First-principles data

When a surface Zn atom (bonded to 4 O; 1.6 Å below the surface's top heavy atom; one of 8 alike) of hydroxylated wurtzite ZnO(10-10), with 3.0 terminal OH, 3.0 bridging OH and 3.0 H2O per nm² is calculated with PBEsol ΔSCF on r2SCAN+rVV10 geometries (remark: its calibration, in a metal, may not carry over), the core-level Zn 2p3/2 binding energy (from the vacuum level, calibrated to one measured line) is 1025.88 eV.

We ran PBEsol ΔSCF on r2SCAN+rVV10 geometries on a surface Zn atom (bonded to 3 O, and to N of the adsorbate; 1.5 Å below the adsorbate-free surface's top heavy atom) beside intact adsorbed Hf(NMe2)4 on bare amorphous InGaZnO4 substrate (adsorption density 0.86 nm⁻²) (remark: its lab check passed, but had no case like this; one small patch, and a learned potential made the glass; partly dissociated, with a bond stretched by over 18%; its calibration, in a metal, may not carry over) and found that its core-level Zn 2p3/2 binding energy (from the vacuum level of the adsorbate-free surface, calibrated to one measured line) is 1027.28 eV.